Computed values

Hg2SO4 (mercurous sulfate) (space group P2/c) / HSE / ε_∞ 3.64 / optical refractive index 1.91 / refractive index anisotropy (Δn) 0.340 / electronic zero-frequency reflectivity R(0) 0.097 / high-frequency polarizability α_∞ 12.8 Å³ per formula unit; vs experimental value: refractive index = 1.81 (at 589 nm, middle principal value)
CoGaV3Se8 (space group R3m), at 300 K / r²SCAN / κ_L along a 6.1 W/m-K / lattice contribution to the b-axis thermal conductivity 6.1 W/m-K / κ_lat (c axis) 4.3 W/m-K
NaScS2 (space group R-3m) / r²SCAN / maximum phonon wavenumber 386 1/cm / highest Γ-point LO phonon wavenumber 386 1/cm / DOS-weighted average phonon frequency ω_av 210 1/cm / first-moment Debye temperature 403 K / largest phonon band gap 0 1/cm / zero-point vibrational energy 39.0 meV per atom
Zn4OF6 (space group P4_2/nmc), free carriers (electrons) / r2SCAN+SOC / 300 K Seebeck coefficient when doped to 1e+18 carriers per cubic centimeter -376 μV K⁻¹ / 300 K Seebeck coefficient when doped to 1e+19 carriers per cubic centimeter -188 μV K⁻¹ / 300 K Seebeck coefficient when doped to 1e+20 carriers per cubic centimeter -56 μV K⁻¹
Li2NbF6 (space group P-31m) / HSE / ε_∞ 2.29 / optical refractive index 1.51 / refractive index anisotropy (Δn) 0.010 / electronic zero-frequency reflectivity R(0) 0.042 / high-frequency polarizability α_∞ 6.95 Å³ per formula unit
CaLaGaO4 (space group Pnma), electrons / HSE06+SOC / 900 K Seebeck coefficient when doped to 1e+18 carriers per cubic centimeter -540 μV K⁻¹ / 900 K Seebeck coefficient when doped to 1e+19 carriers per cubic centimeter -343 μV K⁻¹ / 900 K Seebeck coefficient when doped to 1e+20 carriers per cubic centimeter -161 μV K⁻¹
Cu2MoSe4 (space group I-42m) / HSE06+SOC / σ/τ (undoped, 900 K) 0.00099 ×10¹⁸ per Ω m s
InSiTe (space group R-3m) / r2SCAN+rVV10 (remark: without LO-TO splitting) / highest phonon wavenumber at q = 0 (without LO–TO splitting) 420 1/cm
ordered Mg0.75Zn0.25Te (space group P-43m), free carriers (electrons) / r2SCAN+SOC / 600 K Seebeck coefficient when doped to 1e+18 carriers per cubic centimeter -455 μV K⁻¹ / 600 K Seebeck coefficient when doped to 1e+19 carriers per cubic centimeter -262 μV K⁻¹ / 600 K Seebeck coefficient when doped to 1e+20 carriers per cubic centimeter -102 μV K⁻¹
V2OF5 (space group P1), at 300 K / r2SCAN+U / single-grain lattice thermal conductivity κ_l (a axis, 100 nm grain) 4.7 W/m-K / lattice thermal conductivity along the b axis within a single 100 nm grain 4.8 W/m-K / intragranular κ_lat along the c axis (grain size 100 nm) 5.7 W/m-K
Pr2BiN (space group P4/nmm) / HSE / equilibrium electron-hole pair density of the undoped crystal at room temperature 1e+20 per cm³ / equilibrium electron-hole pair density of the undoped crystal at 600 K 1.3e+20 per cm³ / equilibrium electron-hole pair density of the undoped crystal at 900 K 1.7e+20 per cm³
Bi2O2Se (space group I4/mmm), holes / PBEsol on HSE06 bands+SOC (remark: The mobility isn't shown to be converged with the carriers' mesh of wavevectors; Its two meshes differ by a factor of 1.5 or more, so the mobility and what follows from it may be far off; The power factor isn't converged with the carriers' mesh of wavevectors) / drift mobility μ_d at room temperature 22 cm²/Vs / density-of-states-weighted mobility at room temperature 170 cm²/Vs / diffusion coefficient D at room temperature 0.57 cm²/s / momentum relaxation time at room temperature 15 fs / conductivity effective mass at room temperature 1.2 m₀ / multivalley density of states effective mass (300 K) 4.0 m₀
Zr2MoO6 (space group P-1), at 300 K / r2SCAN+U / phonon frequency at 50% of cumulative κ_lat (grain size 100 nm) 134 1/cm / phonon frequency at 90% of cumulative κ_lat (grain size 100 nm) 289 1/cm
Na4Ga3Ge3O12I sodalite / r²SCAN / largest ω_LO among the polar modes 858 1/cm
Ca3Al2As4 (space group Pnnm) / r²SCAN / specific heat at constant volume at 298 K 0.438 J/g·K
Ca2MoO5 (space group C2) / r²SCAN (remark: signs depend on the cell's orientation) / electro-optic tensor element r63 -0.04 pm/V / electro-optic tensor element r41 -0.04 pm/V